Simulation summary

formula & space group & case & functional & remark & result & experiment \\
\hline
ScGe2SbSe5 & P3m1 & - & MACE-MPA-0 (machine-learned potential) & doubtful: it includes the strain energy of another functional's geometry & formation energy -0.62 eV per atom & - \\
wurtzite LiF & - & - & DFT (PBEsol) & - & density 2.164 g/cm³; mean distance to the nearest neighbour 1.863 Å; lattice constant a 3.093 Å; lattice constant c 4.805 Å; mean distance from the F site to its 4 nearest neighbours 1.865 Å & LiF (Fm-3m): density = 2.64 g/cm³ (single crystal, 295.4 K) \\
Be2CrCo & Fm-3m & - & DFT (PBEsol) & - & theoretical band gap 0.00 eV & - \\
Na$_2$MgPbO$_4$ & #119 & at 3 GPa & MACE-MPA-0 (machine-learned potential) & - & elastic constant C44 62.71 GPa & - \\
ordered HfS$_{1.5}$Se$_{0.5}$ & #44 & - & MACE-MPA-0 (machine-learned potential) & without LO-TO splitting & highest zone-center phonon 321 cm⁻¹ & - \\
alpha-PbO & #129 & +2.25% biaxial strain in the (001) plane & rev-vdW-DF2 & - & lowest optical phonon at the zone centre (negative if imaginary) 81.16 cm⁻¹ & - \\
Ba$_3$Zr$_2$S$_7$ & #139 & - & SevenNet-0 (machine-learned potential) & - & formation energy -1.88 eV per atom & - \\
SnC$_2$O$_6$ & #21 & - & SevenNet-l3i5 (machine-learned potential) & - & formation energy -0.86 eV per atom & - \\
Cu$_5$NiSn$_2$ & #38 & at 5 GPa & RPBE & - & density of states at the Fermi level 0.375 states/eV per atom & - \\
Fe2PtPd2Ni3 & Pmm2 & - & PET-OMat-S (machine-learned potential) & - & volume 12.9 Å³ per atom & - \\
ordered GaP$_{0.8}$As$_{0.2}$ & #160 & - & DFT (PBEsol) & - & theoretical band gap 1.24 eV & GaP0.8As0.2 (alloy, F-43m): band gap = 2.06 eV (polycrystal, indirect, photovoltaic and luminescence) \\
PtPdFe2 & C2/m & - & DFT (PBEsol) & - & magnetic moment 1.58 μB per atom & - \\